Task: estimate the HSE06 hybrid DFT result for the (110) surface of Sc2PdAg (Fm-3m) (4.7 Å film).
Answer: work function 3.41 eV

Q: What does optB86b-vdW give for O substituting for S in stannite Cu2ZnGeS4 (I-42m) (1 in 16)?
A: The computed widest gap near the Fermi level is 0.273 eV and the computed gap between filled and empty levels is 0.273 eV.
Experimentally, undoped Cu2ZnGeS4 (stannite, I-42m) has a band gap of 2.25 eV (300 K, direct).

Q: What does r2SCAN+rVV10 give for the neutral point defect Va_F (site 1 of 3) in VB2F8 (#12) (33-atom cell)?
A: The net spin moment of the cell is 10 μB and the largest spin moment on one atom is 2.578 μB.

Q: What does BEEF-vdW give for the neutral point defect v_La (8-fold site) in La5Sb3Br (#193) (36-atom cell, from the pure elements) (remark: doubtful: it includes the strain energy of another functional's geometry)?
A: The formation energy is 1.46 eV.

Task: estimate the r2SCAN meta-GGA result for ordered Ta0.25Nb0.75Pt3 (#42).
Answer: formation energy -0.73 eV/atom

Q: What does HSE06 hybrid DFT give for Lu2ZnO4 (#12)?
A: The computed widest gap near the Fermi level is 4.451 eV and the computed gap between filled and empty levels is 4.451 eV.

Task: estimate the r2SCAN meta-GGA result for 8H-ZnS.
Answer: lattice constant a 3.811 Å and lattice constant c 24.91 Å
As measured, ZnS (P63mc) has a = 3.82, c = 24.96 Å (8H).

Task: estimate the r2SCAN+SOC result for γ-Nb4N3.
Answer: density of states within about 0.4 eV of the Fermi level 0.379 states/eV per atom

Q: What does r2SCAN meta-GGA give for the (11-20) surface of Zr6InC (R-3) (12.8 Å film)?
A: The density of states within about 0.2 eV of the Fermi level is 1.008 states/eV per atom.

Task: estimate the v2-sregTM result for Au substituting for Sc in Sc2C (P-3m1) (1 in 18).
Answer: density of states within about 0.4 eV of the Fermi level 0.708 states/eV per atom

Q: What does r2SCAN meta-GGA give for Pd9Au2Zn (#123)?
A: The lattice constant a is 3.948 Å and the lattice constant c is 11.69 Å.

Q: What does vdW-DF give for Br2ICl (#12)?
A: The volume is 38.3 Å³/atom.

Q: What does DFT (PBEsol) give for the (110) facet of Y4ZnAl (#123) (9.9 Å film)?
A: The density of states within about 0.2 eV of the Fermi level is 1.315 states/eV per atom.

Q: What does HSE06 hybrid DFT give for the (010) facet of orthorhombic ZnGeN2 (#33) (9.6 Å film)?
A: The computed band gap is 2.90 eV.
Experiment gives bulk ZnGeN2 (Pna21) a band gap of 3.2 eV.

Task: estimate the PBEsol+DMFT result for the (0001) facet of V3C2 (#167) (4.6 Å film).
Answer: largest lasting moment of a d shell in the paramagnet 0.158 μB, largest instantaneous moment of a d shell 1.780 μB and mass enhancement of the quasiparticles 1.216

Q: What does HSEsol give for the (11-20) facet of Mo3RuCo2Si3 (#156) (5.9 Å film)?
A: The computed band gap is 0.00 eV.

Task: estimate the HSE12 result for Hg2Zn3Se3Te2 (#160).
Answer: computed band gap 0.39 eV

Task: estimate the BLYP result for the (110) surface of MgTiCuIn (P4mm) (10.7 Å film).
Answer: work function 3.64 eV

Q: What does r2SCAN meta-GGA give for the (11-20) facet of corundum-type Ga2O3 (5.0 Å film)?
A: The surface energy is 1.62 J/m2.

Task: estimate the AM05 result for the point defect S_O (site 1 of 4) in KLiCd3O4 (#8) (1 in 12).
Answer: computed widest gap near the Fermi level 0.815 eV and computed gap between filled and empty levels 0.815 eV

Q: What does HSE06 hybrid DFT give for the neutral point defect P_Al (site 5 of 6) in Al6P3AsSb2 (#6) (24-atom cell)?
A: The computed widest gap near the Fermi level is 0.274 eV and the computed gap between filled and empty levels is 0.274 eV.

Q: What does HSE06 hybrid DFT give for a neutral Sc-on-Zn antisite in ScRhNiZn (F-43m) (32-atom cell)?
A: The density of states within about 0.4 eV of the Fermi level is 0.401 states/eV per atom.

Task: estimate the HSE06 hybrid DFT result for the point defect Ni_Si in orthorhombic BeSiN2 (#33) (1 in 8).
Answer: computed widest gap near the Fermi level 3.342 eV, computed gap between filled and empty levels 1.071 eV, net spin moment of the cell 2 μB and largest spin moment on one atom 1.416 μB

Q: What does HSEsol give for the neutral point defect v_S in La5Pb3S (#193) (36-atom cell)?
A: The density of states within about 0.4 eV of the Fermi level is 0.547 states/eV per atom.

Q: What does DFT (PBEsol) give for La5Ru2Ga (#69)?
A: The density of states within about 0.4 eV of the Fermi level is 0.906 states/eV per atom.

Task: estimate the DFT (PBEsol) result for Cd5Hg3Te8 (P-4).
Answer: shear modulus (Hill average) 13.76 GPa, Young's modulus (Hill average) 37.16 GPa, elastic constant C11 52.30 GPa, elastic constant C12 35.94 GPa and elastic constant C13 35.97 GPa

Q: What does r2SCAN meta-GGA give for the (110) surface of Pd4NiIn5 (P4/mmm) (4.5 Å film)?
A: The density of states within about 0.2 eV of the Fermi level is 0.482 states/eV per atom.

Q: What does DFT (PBEsol) give for the neutral point defect v_Mo in MgZnMo2N4 (#164) (32-atom cell, from the pure elements)?
A: The formation energy is 6.91 eV.

Q: What does DFT-LDA give for the (010) facet of Ca2N2I (#15) (4.1 Å film)?
A: The work function is 2.43 eV.

Task: estimate the DFT (PBEsol) result for CuAgTlAlS4 (#82).
Answer: volume 21.2 Å³/atom

Q: What does DFT (PBEsol) give for Pd substituting for Zr in ZrB2 (P-3m1) (1 in 18)?
A: The density of states within about 0.4 eV of the Fermi level is 0.164 states/eV per atom.

Q: What does SCAN+rVV10 give for the (001) surface of WSTe (F-43m) (15.2 Å film)?
A: The density of states within about 0.2 eV of the Fermi level is 0.653 states/eV per atom.